Computed values

Crystal & Symmetry & System & Functional & Result \\
\hline
Sb$_{3}$Se$_{2}$ & R$\bar{3}$m & neutral vacant Sb site (3-fold site), 35-atom cell & v2-sregTM & N(E) within ~0.4 eV of E$_{F}$ 0.417 states/eV per atom \\
Hf-Sn compound Hf$_{5}$Sn$_{3}$ & P6$_{3}$/mcm & Nb dopant on a Hf site (8-fold site), 1 in 20 & hybrid DFT (HSE06) & N(E) within ~0.4 eV of E$_{F}$ 0.436 states/eV per atom \\
Ga$_{3}$BNAs$_{3}$ & P1 & neutral H interstitial, 32-atom cell & DFT-PBEsol & N(E) within ~0.4 eV of E$_{F}$ 0.116 states/eV per atom \\
Pt-Au-Ga compound PtAuGa$_{2}$ & P$\bar{3}$m1 & neutral H interstitial, 36-atom cell & DFT-PBEsol & N(E) within ~0.4 eV of E$_{F}$ 0.342 states/eV per atom \\
Zr5C3Sn2 & P-1 & neutral Zr vacancy (site 3 of 3), 30-atom cell & hybrid DFT (HSE06) & N(E) within ~0.4 eV of E$_{F}$ 0.270 states/eV per atom \\
Ti4Ni4Ge3Si5 & Pm & Pt substituting for Ni (site 1 of 4), 1 in 8 & hybrid DFT (HSE06) & N(E) within ~0.4 eV of E$_{F}$ 0.399 states/eV per atom \\
Hf$_{5}$TiCN$_{5}$ & Pm & - & optB88-vdW & N(E) within ~0.4 eV of E$_{F}$ 0.314 states/eV per atom \\
Co-Ni-Al compound Co$_{2}$NiAl & P4/mmm & - & DFT-PBEsol & N(E) within ~0.4 eV of E$_{F}$ 1.181 states/eV per atom; spin polarization around the Fermi energy -61.70 %; largest atomic spin magnetic moment 1.337 Bohr magnetons \\
magnesium ruthenium arsenide MgRuAs & P4/nmm & - & SG4 & N(E) within ~0.4 eV of E$_{F}$ 0.491 states/eV per atom \\
B20 NiSi & P213 & - & rev-vdW-DF2 & N(E) within ~0.4 eV of E$_{F}$ 0.356 states/eV per atom \\
Mg-Al-Sn compound Mg$_{4}$AlSn & P4/mmm & - & DFT (LDA) & N(E) within ~0.4 eV of E$_{F}$ 0.356 states/eV per atom \\
Mg-Y-Pt compound Mg$_{5}$YPt & Cmcm & - & AM05 & N(E) within ~0.4 eV of E$_{F}$ 0.486 states/eV per atom \\
iridium indium oxide IrInO$_{4}$ & P2/c & neutral vacant Ir site, 24-atom cell & rev-vdW-DF2 & N(E) within ~0.4 eV of E$_{F}$ 0.671 states/eV per atom \\
lutetium cobalt boride LuCo$_{3}$B$_{2}$ & P6/mmm & Zr dopant on a Lu site, 1 in 6 & DFT-PBEsol & N(E) within ~0.4 eV of E$_{F}$ 0.595 states/eV per atom \\
Hf$_{3}$TiSe$_{6}$Te$_{2}$ & P2/m & - & OFR2 & N(E) within ~0.4 eV of E$_{F}$ 0.276 states/eV per atom \\
Nb-Cr-Ni compound NbCrNi$_{14}$ & P4/mmm & - & DFT (LDA) & N(E) within ~0.4 eV of E$_{F}$ 1.573 states/eV per atom; spin polarization around the Fermi energy -12.23 %; largest atomic spin magnetic moment 0.422 Bohr magnetons \\
V2CoGa & P4/mmm & neutral Co-on-Ga antisite, 32-atom cell & hybrid DFT (HSE06) & N(E) within ~0.4 eV of E$_{F}$ 0.626 states/eV per atom \\
titanium tungsten niobium selenide TiW$_{2}$NbSe$_{8}$ & P$\bar{6}$m2 & Mo dopant on a W site, 1 in 8 & rVV10 & N(E) within ~0.4 eV of E$_{F}$ 0.397 states/eV per atom \\
La-Ni-Au compound LaNi$_{4}$Au & P$\bar{6}$m2 & neutral vacant Ni site (8-fold site), 36-atom cell & DFT (r2SCAN) & N(E) within ~0.4 eV of E$_{F}$ 0.805 states/eV per atom; spin polarization around the Fermi energy -48.68 %; largest atomic spin magnetic moment 0.481 Bohr magnetons \\
Ir-Pt-Ni-Al compound IrPtNi$_{2}$Al$_{4}$ & C2/m & - & DFT (r2SCAN) & N(E) within ~0.4 eV of E$_{F}$ 0.429 states/eV per atom \\
La$_{4}$Au$_{6}$CuAgAl$_{8}$ & I$\bar{4}$2m & - & hybrid DFT (HSE06) & N(E) within ~0.4 eV of E$_{F}$ 0.416 states/eV per atom; enthalpy of mixing ΔH$_{mix}$ from the P$\bar{4}$m2 end members La$_{2}$Au$_{3}$AgAl$_{4}$ and La$_{2}$Au$_{3}$CuAl$_{4}$ -2.737 meV atom⁻¹ \\
Ru-Ni-Al compound Ru$_{2}$NiAl$_{2}$ & I4mm & neutral Al antisite on the Ru site (next to 8 Al, 1 Ni and 5 Ru), 25-atom cell & hybrid DFT (HSE06) & N(E) within ~0.4 eV of E$_{F}$ 0.518 states/eV per atom \\
Ta4Nb2C3 & P3m1 & P substituting for C (site 1 of 3), 1 in 12 & hybrid DFT (HSE06) & N(E) within ~0.4 eV of E$_{F}$ 0.271 states/eV per atom \\
C14 Laves phase Na2Ba & P63/mmc & Mg substituting for Na (site 1 of 2), 1 in 24 & optB88-vdW & N(E) within ~0.4 eV of E$_{F}$ 0.785 states/eV per atom \\